First-principles data

Crystal & Symmetry & Method & Remark & E_mix (ref. RuPd2NiGe2 and RuPd2PtGe2, both P-4m2) [meV per atom] \\
\hline
Ru2Pd4NiPtGe4 & I-42m & r2SCAN & doubtful: the cell and its end members may not have kept one structure & 8.414 \\